Computed values

Ca3Pd2As4 (C2/m, monoclinic) by r²SCAN → real dielectric function ε1(633 nm) 7.5, ε″(633 nm) 14